{"compound": "otherwise H-terminated Si(110)", "system": "band of the bend of SiH bonded to three Si (2 modes per cell) at the reacting site before the step Cl* + H* → HCl(g) (at two top atoms that face each other across a trough (Ge-Cl and Ge-H)), cell area 1.3 nm²", "method": "rev-vdW-DF2", "remark": "not checked against measurements", "surface-normal component of the infrared intensity per cell [km/mol]": 1.4}
{"compound": "bare ruthenium (0001) substrate", "system": "band of the skeletal bend at O bonded to C and two Ru (mixed with the Ru-C stretch of CH2 bonded to O and Ru; one mode per cell) at the reacting site after the step OMe* → H2C=O* + H* (earlier: OMe is adsorbed alone), cell area 1.0 nm²", "method": "r2SCAN+rVV10", "remark": "not checked against measurements; the product may have lower forms", "surface-normal component of the infrared intensity per cell [km/mol]": 4.8}
{"compound": "amorphous Al₂O₃ slab bearing 7.2 OH per square nanometer of surface", "system": "band of the Hf-Cl stretch of Cl bonded to Hf (one mode per cell) at the reacting site after the step O-H* + HfCl4 → O-HfCl3* + HCl, cell area 1.1 nm²", "method": "r2SCAN+rVV10", "remark": "not checked against measurements; one small patch, and a learned potential made the glass; other bonds also changed, which the equation doesn't show; the product may have lower forms; less sure, as it couples to atoms that were held", "surface-normal component of the infrared intensity per cell [km/mol]": 46}
{"compound": "α-cristobalite SiO₂(101) slab bearing 4.9 single silanols (≡Si-OH) per square nanometer of surface", "system": "band of the umbrella of CH3 bonded to Si (3 modes per cell) at the reacting site before the step O-SiMe3* + InMe3 → O-InMe2* + SiMe4 (earlier: SiMe3(NMe2) binds at O-H and loses NMe2 as HNMe2), cell area 1.6 nm²", "method": "PBEsol", "remark": "not checked against measurements; rough, from few k-points", "I_IR per cell (in-plane, x + y) [km/mol]": 99}